At the r2SCAN level, Sr2RuIrSi2 (P-4m2, #115) shows an interband ε2 (3 eV) of 7.3 and an interband ε2 (5 eV) of 4.9.